DFT results

* orthorhombic MgCu2ZnO4 [#25], Pmm2 atomic arrangement with 67% mixed pairs: r2SCAN-L (remark: doubtful: it includes the strain energy of another functional's geometry) E − E(Pmm2 order, 100% unlike pairs) 32.07 meV/atom